* InSeS (space group P2<sub>1</sub>/c, No. 14): PET-MAD-S 1.6 (machine-learned potential) shear modulus (Hill average) 17.48 GPa, Young's modulus (Hill average) 44.62 GPa, Poisson's ratio (Hill average) 0.276, longitudinal speed of sound in a polycrystal 3.451 km/s, transverse speed of sound in a polycrystal 1.919 km/s, elastic Debye temperature 213.9 K